Calculations on HfSi on BAs(110) with r2SCAN yield an interface energy of 1.11 J/m².
With r2SCAN, we obtain for the Ru2Si/SiGe(001) interface an interface energy of 0.139 J/m².